Relaxed structures from a DFT study of interstitial H at the Ga core of the Frank partial of vacancy type in GaAs (F-43m)

They can include metastable forms and reference structures, such as a clean host or a free molecule. Learned potentials proposed many of the starting structures, and made any amorphous part.

The defect in the dipole's cell (As308Ga308H, charge +3), relaxed in r2SCAN:
617
Lattice="21.3215 -21.2769 -1.8854 20.0624 21.2769 1.9412 0 0 16.0337" pbc="T T T"
Ga 26.291 -11.047 0.028
As 26.298 -8.584 0.034
Ga 28.555 -7.64 0.007
As 33.077 -7.475 0.033
Ga 7.862 -6.632 0.042
As 28.515 -5.215 0.025
Ga 23.988 -4.556 0.041
As 7.911 -4.165 0.031
Ga 30.69 -4.167 0.034
Ga 10.274 -3.613 -0.032
Ga 3.351 -2.951 0.029
As 23.998 -2.12 0.038
Ga 26.218 -1.227 0.016
As 3.495 -0.468 0.042
As 37.711 -0.354 0.049
As 19.107 -18.342 0.091
Ga 21.495 -17.58 0.093
As 21.584 -15.117 0.073
Ga 23.941 -14.34 0.06
Ga 16.951 -14.103 0.078
As 23.971 -11.875 0.051
As 16.999 -11.637 0.072
Ga 19.348 -10.955 0.066
Ga 12.434 -10.399 0.078
As 19.373 -8.504 0.065
As 12.443 -7.943 0.09
Ga 21.696 -7.764 0.054
Ga 14.816 -7.389 0.061
Ga 35.279 -6.273 0.051
As 21.692 -5.319 0.054
As 14.843 -4.955 0.062
Ga 17.192 -4.329 0.069
As 35.291 -3.743 0.051
Ga 37.649 -2.85 0.055
H 30.41 -2.529 0.054
As 17.241 -1.907 0.089
Ga 29.231 -1.408 0.056
Ga 19.556 -1.17 0.068
Ga 12.698 -0.598 0.09
Ga 14.957 2.115 0.215
As 12.604 1.733 0.861
Ga 9.47 7.562 1.787
As 7.358 6.182 1.938
As 14.096 7.651 1.923
As 9.532 10.021 1.875
As 16.308 11.025 1.949
Ga 11.688 11.312 1.912
Ga 27.456 -14.296 2.034
As 27.472 -11.794 2.042
Ga 29.685 -10.641 2.016
As 29.764 -8.176 2.039
Ga 25.151 -7.775 2.038
As 25.146 -5.32 2.034
Ga 27.404 -4.402 2.021
As 4.502 -3.828 2.031
Ga 6.89 -3.161 2.033
As 27.675 -1.96 1.974
As 7.17 -0.649 2.022
As 34.071 -0.306 2.042
Ga 4.809 0.319 2.02
As 22.983 1.189 2.045
Ga 25.288 1.967 2.022
As 4.967 2.82 2.01
As 32.159 3.482 2.023
Ga 7.372 3.606 2.017
Ga 34.548 4.033 2.024
As 25.298 4.374 2.02
As 18.538 4.526 2.044
Ga 27.643 4.947 2.024
Ga 20.825 5.312 2.024
As 34.652 6.521 2.014
As 27.722 7.378 2.004
As 20.844 7.749 1.991
Ga 30.107 7.872 2.006
Ga 23.158 8.493 1.994
Ga 16.339 8.584 1.961
As 30.122 10.33 1.998
As 23.185 10.933 1.98
Ga 25.524 11.618 1.987
Ga 18.612 11.87 1.963
As 25.559 14.062 1.976
As 18.637 14.324 1.955
Ga 20.976 15.11 1.964
As 21.043 17.568 1.958
As 22.679 -18.406 2.103
Ga 17.943 -17.491 2.094
As 25.116 -15.149 2.067
As 18.064 -15.011 2.082
Ga 20.427 -14.28 2.079
As 20.479 -11.816 2.07
As 13.546 -11.331 2.072
Ga 22.817 -11.05 2.057
Ga 15.904 -10.717 2.075
As 22.84 -8.59 2.054
As 15.92 -8.265 2.076
As 8.956 -7.557 2.054
Ga 18.271 -7.626 2.07
Ga 11.309 -6.955 2.064
Ga 31.916 -6.847 2.065
As 18.289 -5.187 2.075
As 11.323 -4.472 2.07
Ga 20.605 -4.455 2.063
As 31.944 -4.331 2.085
Ga 13.733 -4.113 2.068
Ga 34.089 -2.933 2.051
As 20.668 -2.017 2.071
As 13.701 -1.717 2.074
Ga 22.964 -1.236 2.065
Ga 16.078 -1.075 2.082
Ga 38.953 0.456 2.052
Ga 31.89 0.996 2.054
As 16.258 1.318 2.093
Ga 18.524 2.096 2.062
Ga 13.994 5.258 2.127
As 11.569 4.744 2.535
As 12.747 1.502 3.384
As 10.85 6.878 3.663
Ga 12.9 8.27 3.905
As 12.895 10.702 3.927
As 15.151 14.245 3.945
As 19.968 20.878 3.948
Ga 26.273 -11.047 4.045
As 26.278 -8.584 4.047
As 12.445 -7.931 4.046
Ga 28.508 -7.592 4.027
As 28.487 -5.187 4.035
Ga 24.02 -4.545 4.048
Ga 30.543 -3.895 4.03
Ga 3.351 -2.954 4.027
As 24.124 -2.107 4.041
As 3.499 -0.472 4
Ga 1.161 0.398 3.996
As 30.532 0.504 4.048
Ga 35.367 0.518 4.04
As 26.409 1.186 4.037
Ga 15.041 2.113 4.027
As 8.552 2.614 4.045
As 35.62 3.05 4.032
Ga 3.748 3.65 3.995
As 28.74 4.139 4.042
As 21.913 4.461 4.037
Ga 31.132 4.49 4.038
Ga 24.22 5.205 4.041
Ga 17.433 5.35 4.046
As 31.212 6.948 4.017
Ga 33.582 7.484 4.02
As 24.27 7.634 3.999
As 17.439 7.782 3.987
Ga 26.611 8.293 3.986
Ga 19.734 8.593 3.996
As 26.639 10.725 3.985
As 19.748 11.039 3.974
Ga 29.017 11.261 3.999
Ga 15.132 11.767 3.952
Ga 22.073 11.806 3.981
As 22.118 14.26 3.972
Ga 24.47 14.978 3.982
Ga 17.469 15.131 3.956
As 17.505 17.599 3.95
Ga 19.873 18.402 3.957
As 19.108 -18.343 4.103
Ga 21.496 -17.584 4.107
As 21.581 -15.121 4.086
Ga 23.937 -14.346 4.075
Ga 16.951 -14.106 4.083
As 23.96 -11.88 4.064
As 17.003 -11.639 4.077
Ga 19.353 -10.951 4.074
Ga 12.441 -10.387 4.061
As 19.382 -8.499 4.072
Ga 21.708 -7.756 4.06
As 33.094 -7.498 4.065
Ga 14.815 -7.369 4.086
Ga 7.855 -6.627 4.058
Ga 35.285 -6.271 4.061
As 21.716 -5.309 4.061
As 14.834 -4.931 4.095
Ga 17.188 -4.326 4.08
As 7.897 -4.157 4.062
As 35.289 -3.74 4.058
Ga 37.646 -2.849 4.066
As 17.238 -1.904 4.071
Ga 29.553 -1.696 4.071
Ga 19.55 -1.164 4.064
Ga 26.376 -1.184 4.092
Ga 12.703 -0.782 4.134
As 37.711 -0.353 4.054
Ga 8.242 0.114 4.146
As 19.561 1.267 4.093
Ga 21.859 2.028 4.052
As 15.172 4.507 4.089
Ga 10.264 -3.637 4.176
Ga 11.023 3.09 4.249
As 10.349 -1.22 4.813
Ga 28.624 1.852 4.802
Ga 9.555 7.315 5.786
As 9.599 9.865 5.835
As 7.345 6.144 5.901
As 13.995 7.522 5.941
Ga 11.691 11.284 5.934
Ga 27.491 -14.315 6.047
As 27.486 -11.806 6.037
Ga 29.711 -10.673 5.955
As 29.77 -8.189 6.004
Ga 31.888 -6.788 6.038
Ga 27.402 -4.387 6.048
As 31.883 -4.268 6.04
As 4.466 -3.843 6.04
As 27.757 -1.958 6.048
As 34.129 -0.333 6.049
Ga 4.662 0.34 6.03
Ga 31.946 0.882 6.044
As 22.95 1.174 6.048
Ga 25.226 1.929 6.038
As 4.95 2.821 5.999
As 32.158 3.422 6.029
Ga 7.371 3.598 6.016
Ga 34.535 4.025 6.035
As 25.344 4.357 6.026
Ga 27.676 5.078 6.024
Ga 20.809 5.3 6.042
As 34.652 6.515 6.027
As 27.71 7.475 6.01
As 20.857 7.741 5.997
Ga 30.112 7.893 6.014
Ga 16.25 8.516 5.98
Ga 23.168 8.493 6
As 30.13 10.347 6.007
As 23.187 10.932 5.987
As 16.283 10.979 5.963
Ga 25.53 11.599 5.994
Ga 18.591 11.848 5.974
As 25.559 14.048 5.989
As 18.626 14.309 5.964
Ga 20.968 15.102 5.971
As 21.041 17.563 5.963
As 22.691 -18.405 6.115
Ga 17.94 -17.489 6.102
As 25.135 -15.149 6.076
As 18.061 -15.009 6.091
Ga 20.423 -14.279 6.087
As 20.477 -11.814 6.079
As 13.537 -11.31 6.078
Ga 22.813 -11.047 6.068
Ga 15.904 -10.729 6.08
As 22.838 -8.587 6.066
As 15.923 -8.281 6.078
Ga 25.147 -7.768 6.053
As 8.97 -7.564 6.061
Ga 18.273 -7.629 6.077
Ga 11.358 -7.086 6.078
As 25.147 -5.315 6.056
As 18.292 -5.191 6.078
As 11.407 -4.659 6.084
Ga 20.609 -4.459 6.066
Ga 13.743 -4.007 6.101
Ga 6.832 -3.161 6.063
Ga 34.072 -2.947 6.054
As 20.672 -2.024 6.065
As 13.854 -1.563 6.141
Ga 22.988 -1.253 6.052
Ga 16.203 -1.033 6.092
As 6.921 -0.633 6.083
Ga 38.961 0.454 6.061
As 16.056 1.371 6.133
Ga 18.388 2.111 6.08
As 18.509 4.538 6.071
Ga 13.899 5.073 6.076
As 12.099 3.443 6.384
As 10.377 -1.186 7.342
Ga 28.621 1.846 7.274
As 10.702 6.862 7.845
Ga 12.831 8.19 7.941
As 12.88 10.651 7.944
Ga 26.286 -11.045 8.045
Ga 28.535 -7.62 8.024
As 28.508 -5.207 8.042
As 7.911 -4.165 8.047
Ga 10.274 -3.613 7.985
Ga 3.352 -2.951 8.046
Ga 26.371 -1.206 8.043
Ga 8.329 0.21 7.964
Ga 1.159 0.4 8.035
As 30.538 0.516 8.039
As 26.407 1.172 8.032
As 8.581 2.824 8.045
As 35.62 3.048 8.039
Ga 3.768 3.651 8.005
As 28.738 4.141 8.01
As 21.924 4.456 8.039
Ga 31.132 4.488 8.017
Ga 24.227 5.206 8.012
As 31.212 6.949 8.017
Ga 33.579 7.499 8.024
As 24.269 7.634 8.01
As 17.449 7.781 7.981
Ga 26.61 8.289 8.03
Ga 19.741 8.591 7.99
As 26.636 10.72 8.01
As 19.749 11.036 7.979
Ga 29.011 11.258 8.009
Ga 15.113 11.753 7.958
Ga 22.072 11.802 7.987
As 15.146 14.24 7.956
As 22.109 14.254 7.979
Ga 24.457 14.968 7.985
Ga 17.465 15.129 7.965
As 17.505 17.6 7.958
Ga 19.879 18.405 7.965
As 19.993 20.882 7.957
As 19.107 -18.342 8.108
Ga 21.494 -17.58 8.11
As 21.583 -15.117 8.09
Ga 23.94 -14.341 8.077
Ga 16.952 -14.101 8.095
As 23.968 -11.877 8.068
As 17.002 -11.634 8.089
Ga 19.352 -10.95 8.083
Ga 12.435 -10.397 8.095
As 26.29 -8.585 8.051
As 19.38 -8.498 8.082
As 12.445 -7.941 8.107
Ga 21.704 -7.756 8.071
As 33.067 -7.456 8.05
Ga 14.818 -7.387 8.078
Ga 7.862 -6.631 8.059
Ga 35.273 -6.263 8.068
As 21.709 -5.309 8.071
As 14.847 -4.953 8.079
Ga 24.009 -4.543 8.059
Ga 17.196 -4.327 8.085
Ga 30.556 -3.89 8.054
As 35.276 -3.736 8.067
Ga 37.639 -2.85 8.072
As 24.114 -2.107 8.056
As 17.252 -1.906 8.106
Ga 29.573 -1.689 8.057
Ga 19.572 -1.171 8.084
Ga 12.696 -0.597 8.106
As 3.495 -0.468 8.059
As 37.71 -0.354 8.066
Ga 35.365 0.517 8.062
As 19.571 1.26 8.051
Ga 21.868 2.021 8.053
As 15.114 4.52 8.119
Ga 17.388 5.352 8.078
Ga 14.956 2.115 8.231
Ga 10.716 4.357 8.16
As 12.603 1.733 8.877
Ga 9.468 7.569 9.804
As 14.099 7.646 9.94
As 9.53 10.03 9.892
Ga 11.683 11.329 9.929
Ga 29.683 -10.628 10.031
Ga 27.402 -4.394 10.044
As 4.502 -3.829 10.048
Ga 6.89 -3.161 10.05
As 27.738 -1.962 10.049
As 7.17 -0.649 10.039
Ga 4.809 0.32 10.037
Ga 31.887 1.003 10.045
Ga 25.294 1.969 10.042
As 4.968 2.821 10.027
As 32.161 3.486 10.037
Ga 7.372 3.608 10.034
Ga 34.549 4.035 10.04
As 25.303 4.376 10.036
Ga 27.651 4.944 10.032
Ga 20.826 5.312 10.039
As 7.358 6.185 9.955
As 34.654 6.523 10.03
As 27.724 7.378 10.018
As 20.845 7.749 10.007
Ga 30.108 7.874 10.023
Ga 23.158 8.493 10.01
Ga 16.34 8.584 9.978
As 30.123 10.332 10.015
As 23.185 10.933 9.996
As 16.311 11.024 9.967
Ga 25.524 11.619 10.002
Ga 18.614 11.87 9.979
As 25.559 14.063 9.993
As 18.639 14.324 9.971
Ga 20.977 15.11 9.981
As 21.045 17.568 9.975
As 22.68 -18.406 10.119
Ga 17.942 -17.491 10.111
As 25.117 -15.148 10.084
As 18.064 -15.011 10.099
Ga 20.427 -14.28 10.095
Ga 27.456 -14.293 10.05
As 20.479 -11.815 10.087
As 27.471 -11.79 10.057
As 13.547 -11.331 10.089
Ga 22.816 -11.049 10.074
Ga 15.905 -10.716 10.092
As 22.84 -8.59 10.073
As 15.922 -8.263 10.093
As 29.758 -8.161 10.05
Ga 25.149 -7.773 10.057
As 8.957 -7.557 10.071
Ga 18.275 -7.623 10.087
Ga 11.309 -6.955 10.081
Ga 31.89 -6.792 10.06
As 25.147 -5.32 10.06
As 18.296 -5.184 10.091
As 11.323 -4.472 10.086
Ga 20.614 -4.453 10.079
As 31.885 -4.274 10.065
Ga 13.733 -4.112 10.084
Ga 34.057 -2.931 10.065
As 20.7 -2.015 10.081
As 13.7 -1.716 10.088
Ga 23.01 -1.243 10.067
Ga 16.078 -1.076 10.093
As 34.068 -0.302 10.058
Ga 38.952 0.456 10.068
As 22.992 1.185 10.061
As 16.258 1.317 10.107
Ga 18.525 2.096 10.075
As 18.538 4.526 10.059
Ga 13.994 5.255 10.145
As 11.569 4.745 10.552
As 12.747 1.502 11.4
As 10.85 6.88 11.677
Ga 12.901 8.269 11.917
As 12.898 10.7 11.934
Ga 28.509 -7.592 12.045
As 33.094 -7.497 12.042
Ga 3.351 -2.954 12.044
Ga 29.548 -1.697 12.002
Ga 26.377 -1.189 12.025
As 3.5 -0.472 12.017
Ga 1.161 0.398 12.013
As 30.525 0.507 12.045
Ga 15.042 2.111 12.042
As 35.62 3.05 12.049
Ga 3.748 3.651 12.012
As 31.212 6.948 12.033
Ga 33.583 7.484 12.037
As 24.27 7.635 12.014
As 17.441 7.781 12.003
Ga 26.611 8.295 11.999
Ga 19.735 8.592 12.013
As 26.639 10.726 12
As 19.749 11.039 11.991
Ga 29.017 11.261 12.016
Ga 15.133 11.769 11.967
Ga 22.073 11.806 11.998
As 15.152 14.247 11.957
As 22.118 14.26 11.988
Ga 24.47 14.978 11.999
Ga 17.469 15.131 11.971
As 17.504 17.599 11.963
Ga 19.872 18.403 11.972
As 19.968 20.879 11.965
As 19.108 -18.343 12.119
Ga 21.496 -17.584 12.124
As 21.581 -15.121 12.103
Ga 23.937 -14.346 12.091
Ga 16.95 -14.107 12.1
As 23.96 -11.88 12.081
As 17.002 -11.64 12.094
Ga 19.352 -10.952 12.091
Ga 26.273 -11.047 12.062
Ga 12.44 -10.387 12.078
As 26.278 -8.585 12.066
As 19.382 -8.5 12.09
As 12.445 -7.931 12.063
Ga 21.708 -7.757 12.079
Ga 14.815 -7.37 12.102
Ga 7.855 -6.627 12.075
Ga 35.284 -6.27 12.072
As 21.716 -5.309 12.081
As 28.487 -5.187 12.061
As 14.834 -4.931 12.11
Ga 24.019 -4.545 12.069
Ga 17.188 -4.326 12.094
As 7.897 -4.157 12.079
Ga 30.542 -3.895 12.07
As 35.289 -3.74 12.059
Ga 37.646 -2.849 12.076
As 24.123 -2.108 12.081
As 17.237 -1.904 12.079
Ga 19.55 -1.164 12.063
Ga 12.703 -0.782 12.149
As 37.711 -0.353 12.07
Ga 35.366 0.518 12.052
As 26.402 1.183 12.062
As 19.56 1.267 12.105
Ga 21.858 2.028 12.062
As 8.552 2.614 12.061
As 28.739 4.143 12.056
As 15.173 4.505 12.106
As 21.913 4.461 12.05
Ga 31.132 4.489 12.053
Ga 24.22 5.206 12.055
Ga 17.434 5.349 12.062
Ga 10.264 -3.637 12.193
Ga 8.242 0.114 12.162
Ga 11.023 3.09 12.266
As 10.349 -1.22 12.829
Ga 28.619 1.853 12.807
Ga 9.555 7.315 13.8
As 9.599 9.865 13.845
As 7.345 6.144 13.916
Ga 11.691 11.285 13.934
Ga 29.714 -10.686 13.97
As 29.777 -8.204 14.015
Ga 31.912 -6.841 14.034
As 31.943 -4.321 14.018
Ga 4.662 0.34 14.047
Ga 31.941 0.869 14.034
As 4.95 2.821 14.016
As 32.154 3.415 14.044
Ga 7.371 3.598 14.032
As 25.339 4.358 14.042
Ga 27.668 5.088 14.033
As 34.65 6.512 14.044
As 13.996 7.521 13.955
As 27.708 7.483 14.024
As 20.857 7.741 14.014
Ga 30.111 7.892 14.031
Ga 16.25 8.516 13.996
Ga 23.168 8.493 14.017
As 30.13 10.346 14.024
As 23.187 10.932 14.004
As 16.284 10.978 13.978
Ga 25.53 11.598 14.011
Ga 18.591 11.847 13.99
As 25.559 14.048 14.006
As 18.627 14.309 13.979
Ga 20.968 15.102 13.988
As 21.041 17.563 13.978
As 22.691 -18.405 14.132
Ga 17.94 -17.49 14.119
As 25.135 -15.15 14.092
As 18.061 -15.01 14.108
Ga 20.423 -14.28 14.104
Ga 27.491 -14.318 14.063
As 20.477 -11.815 14.097
As 27.486 -11.81 14.052
As 13.534 -11.313 14.095
Ga 22.813 -11.048 14.085
Ga 15.902 -10.731 14.097
As 22.839 -8.588 14.085
As 15.92 -8.284 14.095
Ga 25.148 -7.77 14.072
As 8.97 -7.564 14.077
Ga 18.269 -7.632 14.093
Ga 11.358 -7.086 14.095
As 25.147 -5.316 14.081
As 18.285 -5.194 14.095
As 11.407 -4.659 14.1
Ga 20.6 -4.462 14.081
Ga 27.404 -4.392 14.071
Ga 13.743 -4.007 14.117
As 4.466 -3.844 14.057
Ga 6.832 -3.161 14.08
Ga 34.105 -2.946 14.07
As 20.639 -2.026 14.074
As 27.705 -1.956 14.122
Ga 22.94 -1.246 14.052
Ga 16.204 -1.034 14.103
As 6.922 -0.633 14.1
As 34.129 -0.336 14.065
Ga 38.961 0.453 14.076
As 22.938 1.178 14.064
As 16.055 1.37 14.149
Ga 25.216 1.929 14.057
Ga 18.387 2.111 14.094
Ga 34.532 4.022 14.051
As 18.509 4.537 14.086
Ga 13.9 5.072 14.092
Ga 20.809 5.3 14.057
As 13.855 -1.564 14.155
As 12.101 3.441 14.4
Ga 28.599 1.879 15.279
As 10.379 -1.186 15.358
As 10.702 6.861 15.859
Ga 8.329 0.209 15.98
As 26.389 1.155 16.047
Ga 3.768 3.651 16.021
As 28.724 4.162 16.026
Ga 31.125 4.481 16.034
Ga 24.225 5.207 16.029
As 31.21 6.943 16.034
Ga 33.576 7.496 16.041
As 24.267 7.635 16.027
As 17.448 7.781 15.998
Ga 12.83 8.191 15.953
Ga 26.609 8.289 16.048
Ga 19.741 8.59 16.007
As 12.878 10.653 15.951
As 26.636 10.72 16.028
As 19.748 11.036 15.996
Ga 29.011 11.258 16.026
Ga 15.111 11.752 15.973
Ga 22.071 11.802 16.005
As 15.145 14.239 15.968
As 22.109 14.253 15.996
Ga 24.457 14.967 16.003
Ga 17.465 15.128 15.98
As 17.506 17.6 15.971
Ga 19.879 18.405 15.981
As 19.993 20.882 15.973
Ga 1.159 0.4 16.052
Ga 35.365 0.517 16.078
As 30.54 0.586 16.056
As 19.565 1.261 16.069
Ga 21.86 2.024 16.071
As 8.582 2.823 16.061
As 35.618 3.047 16.056
As 15.114 4.521 16.136
As 21.922 4.458 16.056
Ga 17.389 5.352 16.095
Ga 10.718 4.355 16.176
